Simulation summary

Formula & Space group & System & experimental value & Functional & Result \\
\hline
orthorhombic silver(I) chromate & - & - & - & the Bethe-Salpeter equation (on r2SCAN's bands) & BSE binding energy of the lowest singlet exciton 0.506 eV; ΔE$_{ST}$ 133.7 meV; energy difference ΔE between the first non-dark singlet state and the lowest singlet state 0.000 meV; energy of the first bright exciton relative to the lowest singlet exciton 0.000 meV \\
rutile germanium oxide & - & - & - & the Bethe-Salpeter equation (on r2SCAN's bands) & BSE binding energy of the lowest singlet exciton 0.234 eV; energy difference ΔE between the first non-dark singlet state and the lowest singlet state 234 meV; ΔE$_{ST}$ 14.6 meV \\
In2TeO6 & P321 & - & - & the Bethe-Salpeter equation (on r2SCAN's bands) & BSE binding energy of the lowest singlet exciton 0.224 eV; energy difference ΔE between the first non-dark singlet state and the lowest singlet state 76 meV \\
calcium magnesium nitride (CaMg$_2$N$_2$) & P$\bar{3}$m1, #164 & gap: HSE06 & - & the Bethe-Salpeter equation (on r2SCAN's bands) & BSE binding energy of the lowest singlet exciton 0.125 eV; energy of the first bright exciton relative to the lowest singlet exciton 0.000 meV; energy difference ΔE between the first non-dark singlet state and the lowest singlet state 0.000 meV; total oscillator strength of the lowest bright exciton 0.29 per nm³; oscillator strength of the first bright exciton along its strongest polarization direction 0.9 per nm³ \\
Cs3Nb2S11 & P21/c & - & - & the Bethe-Salpeter equation (on r2SCAN's bands) & BSE binding energy of the lowest singlet exciton 0.730 eV; ΔE$_{ST}$ 199.1 meV; energy difference ΔE between the first non-dark singlet state and the lowest singlet state 0.000 meV \\
NdSiS3 & P21/c & - & - & the Bethe-Salpeter equation (on r2SCAN's bands) & BSE binding energy of the lowest singlet exciton 0.339 eV; ΔE$_{ST}$ 76.3 meV; energy difference ΔE between the first non-dark singlet state and the lowest singlet state 0.000 meV \\
Li$_2$(OH)I & Pnma, #62 & - & - & the Bethe-Salpeter equation (on r2SCAN's bands) & BSE binding energy of the lowest singlet exciton 0.910 eV; ΔE$_{ST}$ 241.0 meV; oscillator strength of the first bright exciton along its strongest polarization direction 8.4 per nm³; total oscillator strength of the lowest bright exciton 2.81 per nm³; energy difference ΔE between the first non-dark singlet state and the lowest singlet state 0.000 meV; energy of the first bright exciton relative to the lowest singlet exciton 0.000 meV \\
RbHgCl3 & Pnma & - & - & the Bethe-Salpeter equation (on r2SCAN's bands) & BSE binding energy of the lowest singlet exciton 1.312 eV; energy of the first bright exciton relative to the lowest singlet exciton 13 meV; energy difference ΔE between the first non-dark singlet state and the lowest singlet state 13 meV; total oscillator strength of the lowest bright exciton 0.34 per nm³; oscillator strength of the first bright exciton along its strongest polarization direction 1.0 per nm³; ΔE$_{ST}$ 576.5 meV \\
scheelite-type calcium molybdate & - & - & - & the Bethe-Salpeter equation (on r2SCAN's bands) & BSE binding energy of the lowest singlet exciton 1.482 eV; ΔE$_{ST}$ 263.1 meV; oscillator strength of the first bright exciton along its strongest polarization direction 0.7 per nm³; total oscillator strength of the lowest bright exciton 0.25 per nm³; energy difference ΔE between the first non-dark singlet state and the lowest singlet state 167 meV; energy of the first bright exciton relative to the lowest singlet exciton 351 meV \\
aluminum orthophosphate (AlPO$_4$) & I$\bar{4}$, #82 & - & - & the Bethe-Salpeter equation (on r2SCAN's bands) & BSE binding energy of the lowest singlet exciton 1.503 eV; ΔE$_{ST}$ 277.1 meV; oscillator strength of the first bright exciton along its strongest polarization direction 0.2 per nm³; total oscillator strength of the lowest bright exciton 0.11 per nm³; energy difference ΔE between the first non-dark singlet state and the lowest singlet state 950 meV; energy of the first bright exciton relative to the lowest singlet exciton 1068 meV \\
dysprosium sulfide fluoride (DySF) & P4/nmm, #129 & - & - & the Bethe-Salpeter equation (on r2SCAN's bands) & BSE binding energy of the lowest singlet exciton 0.146 eV; ΔE$_{ST}$ 9.0 meV; energy difference ΔE between the first non-dark singlet state and the lowest singlet state 89 meV \\
double perovskite barium indium tantalate & - & - & - & the Bethe-Salpeter equation (on r2SCAN's bands) & BSE binding energy of the lowest singlet exciton 1.116 eV; ΔE$_{ST}$ 251.0 meV; oscillator strength of the first bright exciton along its strongest polarization direction 4.4 per nm³; total oscillator strength of the lowest bright exciton 4.376 per nm³; energy difference ΔE between the first non-dark singlet state and the lowest singlet state 452 meV; energy of the first bright exciton relative to the lowest singlet exciton 452 meV \\
Sm(OH)$_2$Br & P2$_1$/m, #11 & - & - & the Bethe-Salpeter equation (on r2SCAN's bands) & BSE binding energy of the lowest singlet exciton 0.542 eV; ΔE$_{ST}$ 66.7 meV; energy difference ΔE between the first non-dark singlet state and the lowest singlet state 366 meV \\
CaTe3O8 & C2/c & - & - & the Bethe-Salpeter equation (on r2SCAN's bands) & BSE binding energy of the lowest singlet exciton 0.521 eV; ΔE$_{ST}$ 228.9 meV; oscillator strength of the first bright exciton along its strongest polarization direction 3.8 per nm³; total oscillator strength of the lowest bright exciton 1.28 per nm³; energy difference ΔE between the first non-dark singlet state and the lowest singlet state 134 meV; energy of the first bright exciton relative to the lowest singlet exciton 219 meV \\
lithium hexahydroaluminate (Li$_3$AlH$_6$) & R$\bar{3}$, #148 & - & - & the Bethe-Salpeter equation (on r2SCAN's bands) & BSE binding energy of the lowest singlet exciton 0.771 eV; ΔE$_{ST}$ 227.6 meV; energy difference ΔE between the first non-dark singlet state and the lowest singlet state 304 meV; energy of the first bright exciton relative to the lowest singlet exciton 304 meV \\
Y$_{10}$Ta$_4$O$_{25}$ & Pm, #6 & - & - & the Bethe-Salpeter equation (on r2SCAN's bands) & BSE binding energy of the lowest singlet exciton 0.787 eV; ΔE$_{ST}$ 77.2 meV; energy difference ΔE between the first non-dark singlet state and the lowest singlet state 136 meV \\
LN-type zinc metatitanate & - & - & - & the Bethe-Salpeter equation (on r2SCAN's bands) & BSE binding energy of the lowest singlet exciton 0.604 eV; ΔE$_{ST}$ 117.3 meV; oscillator strength of the first bright exciton along its strongest polarization direction 2.2 per nm³; total oscillator strength of the lowest bright exciton 1.44 per nm³; energy difference ΔE between the first non-dark singlet state and the lowest singlet state 0.000 meV; energy of the first bright exciton relative to the lowest singlet exciton 95 meV \\
Li2GaBS4 & I-4 & gap: HSE06 & - & the Bethe-Salpeter equation (on r2SCAN's bands) & BSE binding energy of the lowest singlet exciton 0.178 eV; energy difference ΔE between the first non-dark singlet state and the lowest singlet state 178 meV; ΔE$_{ST}$ 25.8 meV \\
magnetoplumbite-type CA6 & - & - & - & the Bethe-Salpeter equation (on r2SCAN's bands) & BSE binding energy of the lowest singlet exciton 0.454 eV; energy difference ΔE between the first non-dark singlet state and the lowest singlet state 454 meV \\
potassium tritelluride (K$_2$Te$_3$) & Pnma, #62 & - & - & the Bethe-Salpeter equation (on r2SCAN's bands) & BSE binding energy of the lowest singlet exciton 0.284 eV; ΔE$_{ST}$ 152.6 meV; energy difference ΔE between the first non-dark singlet state and the lowest singlet state 0.000 meV \\
rock-salt barium monoxide & - & - & exciton binding energy 56 meV & the Bethe-Salpeter equation (on r2SCAN's bands) & BSE binding energy of the lowest singlet exciton 0.350 eV; ΔE$_{ST}$ 18.6 meV; oscillator strength of the first bright exciton along its strongest polarization direction 1.4 per nm³; total oscillator strength of the lowest bright exciton 1.38 per nm³; energy difference ΔE between the first non-dark singlet state and the lowest singlet state 222 meV; energy of the first bright exciton relative to the lowest singlet exciton 222 meV \\
Nd$_3$AlSe$_6$ & Cmc2$_1$, #36 & - & - & the Bethe-Salpeter equation (on r2SCAN's bands) & BSE binding energy of the lowest singlet exciton 0.179 eV; ΔE$_{ST}$ 13.0 meV; energy difference ΔE between the first non-dark singlet state and the lowest singlet state 13 meV \\
Sr2CeO4 & Pbam & - & - & the Bethe-Salpeter equation (on r2SCAN's bands) & BSE binding energy of the lowest singlet exciton 1.775 eV; ΔE$_{ST}$ 375.0 meV; oscillator strength of the first bright exciton along its strongest polarization direction 0.3 per nm³; total oscillator strength of the lowest bright exciton 0.11 per nm³; energy difference ΔE between the first non-dark singlet state and the lowest singlet state 773 meV; energy of the first bright exciton relative to the lowest singlet exciton 1015 meV \\
CsTlSiS3 & C2/m & gap: HSE06 & - & the Bethe-Salpeter equation (on r2SCAN's bands) & BSE binding energy of the lowest singlet exciton 0.654 eV; energy of the first bright exciton relative to the lowest singlet exciton 198 meV; energy difference ΔE between the first non-dark singlet state and the lowest singlet state 0.000 meV; total oscillator strength of the lowest bright exciton 0.94 per nm³; oscillator strength of the first bright exciton along its strongest polarization direction 2.8 per nm³; ΔE$_{ST}$ 185.3 meV \\
Cs$_2$TiGe$_3$O$_9$ & P6$_3$/m, #176 & - & - & the Bethe-Salpeter equation (on r2SCAN's bands) & BSE binding energy of the lowest singlet exciton 1.479 eV; ΔE$_{ST}$ 177.4 meV; oscillator strength of the first bright exciton along its strongest polarization direction 0.5 per nm³; total oscillator strength of the lowest bright exciton 0.16 per nm³; energy difference ΔE between the first non-dark singlet state and the lowest singlet state 154 meV; energy of the first bright exciton relative to the lowest singlet exciton 265 meV \\
NaRhO$_2$ & P6$_3$/mmc, #194 & - & - & the Bethe-Salpeter equation (on r2SCAN's bands) & BSE binding energy of the lowest singlet exciton 0.818 eV; ΔE$_{ST}$ 393.4 meV; oscillator strength of the first bright exciton along its strongest polarization direction 2.8 per nm³; total oscillator strength of the lowest bright exciton 1.87 per nm³; energy difference ΔE between the first non-dark singlet state and the lowest singlet state 415 meV; energy of the first bright exciton relative to the lowest singlet exciton 599 meV \\
RbScF$_4$ & Pmmn, #59 & gap: G0W0 & - & the Bethe-Salpeter equation (on r2SCAN's bands) & BSE binding energy of the lowest singlet exciton 2.921 eV; energy difference ΔE between the first non-dark singlet state and the lowest singlet state 0.000 meV; ΔE$_{ST}$ 173.4 meV \\
Mg$_2$CdSeS$_2$ & P3m1, #156 & - & - & the Bethe-Salpeter equation (on r2SCAN's bands) & BSE binding energy of the lowest singlet exciton 0.149 eV; energy of the first bright exciton relative to the lowest singlet exciton 4 meV; energy difference ΔE between the first non-dark singlet state and the lowest singlet state 4 meV; total oscillator strength of the lowest bright exciton 0.15 per nm³; oscillator strength of the first bright exciton along its strongest polarization direction 0.2 per nm³ \\
hexagonal Sm(OH)$_3$ & - & - & - & the Bethe-Salpeter equation (on r2SCAN's bands) & BSE binding energy of the lowest singlet exciton 0.655 eV; oscillator strength of the first bright exciton along its strongest polarization direction 3.7 per nm³; total oscillator strength of the lowest bright exciton 1.24 per nm³; energy difference ΔE between the first non-dark singlet state and the lowest singlet state 0.000 meV; energy of the first bright exciton relative to the lowest singlet exciton 0.000 meV \\
strontium peroxide (SrO$_2$) & I4/mmm, #139 & - & - & the Bethe-Salpeter equation (on r2SCAN's bands) & BSE binding energy of the lowest singlet exciton 1.811 eV; ΔE$_{ST}$ 1106.9 meV; oscillator strength of the first bright exciton along its strongest polarization direction 0.2 per nm³; total oscillator strength of the lowest bright exciton 0.12 per nm³; energy difference ΔE between the first non-dark singlet state and the lowest singlet state 0.000 meV; energy of the first bright exciton relative to the lowest singlet exciton 0.000 meV \\
K$_4$MgF$_6$ & R$\bar{3}$c, #167 & - & - & the Bethe-Salpeter equation (on r2SCAN's bands) & BSE binding energy of the lowest singlet exciton 1.696 eV; ΔE$_{ST}$ 146.9 meV; oscillator strength of the first bright exciton along its strongest polarization direction 4.8 per nm³; total oscillator strength of the lowest bright exciton 3.17 per nm³; energy difference ΔE between the first non-dark singlet state and the lowest singlet state 67 meV; energy of the first bright exciton relative to the lowest singlet exciton 67 meV \\
In6WO12 & R-3 & - & - & the Bethe-Salpeter equation (on r2SCAN's bands) & BSE binding energy of the lowest singlet exciton 0.471 eV; energy difference ΔE between the first non-dark singlet state and the lowest singlet state 193 meV \\